| formula | symmetry | system | theory | remark | result |
|---|---|---|---|---|---|
| SrPtGe3 | I4mm | Ca_Sr, 20% Ca | PBE | - | density of states within about 0.4 eV of the Fermi energy 0.317 states/eV per atom |
| AgCuAl(100) surface | C2/m | 13.1 Å film | PBEsol | - | E_vac − EF 4.6 eV |
| In5GaSe6 | - | two-dimensional structure | revPBE | doubtful | electron affinity 4.0 eV |
| ZrN | P63/mmc | (10-10) surface, 8.3 Å film | LDA | doubtful: it includes the strain energy of another functional's geometry | surface energy σ 2.5 J/m2 |
| Ge5SiN8 | Pm | neutral Ge vacancy (site 5 of 5), 28-atom cell | r2SCAN | - | net spin magnetic moment per cell 4 μB; maximum local spin moment 0.744 μB |
| ordered In0.4Al0.4Ga0.2As | C2 | - | vdW-DF | - | average volume per atom 27 Å³ per atom |
| ScCu2AlO4 | P-3m1 | V_Sc×, 32-atom cell, from the pure elements | r2SCAN | - | formation energy 11.0 eV |
| ScInN2 | - | (11-20) film, about 8 Å thick ({110} on the underlying cubic axes) | HSE06 | - | valence band maximum below the vacuum level 4.4 eV |